- MoPt2Se4STe (P1): CAM-B3LYP (remark: doubtful: it includes the strain energy of another functional's geometry) energy of mixing from MoPt2Se5Te and MoPt2S5Te in the Cm structure 6.636 meV/atom